First-principles data

Ti migration by the interstitial mechanism in WSi2 (space group I4/mmm) was studied in RPBE on r2SCAN geometries (remark: not checked against measurements), where its migration barrier (within the (001) plane) equals 1.05 eV and its upper bound on the migration barrier (in all three dimensions) equals 2.97 eV.